Computed values

According to r2SCAN meta-GGA, Fe2SiGe in P4/mmm has a C33 of 443.0 GPa, a C44 of 58.70 GPa, a Hill-averaged Poisson ratio of 0.336, a speed of sound (longitudinal, polycrystalline) of 6.622 km s⁻¹, a transverse wave speed cT in a polycrystalline solid of 3.288 km s⁻¹ and an elastic Debye temperature θD of 495.4 K.
At the DFT (PBEsol) level, W4Nb3 in R3m shows a C33 of 372.4 GPa, a C44 of 116.5 GPa, a Hill-averaged Poisson ratio of 0.327, a speed of sound (longitudinal, polycrystalline) of 5.187 km s⁻¹, a transverse wave speed cT in a polycrystalline solid of 2.631 km s⁻¹ and an elastic Debye temperature θD of 346.0 K.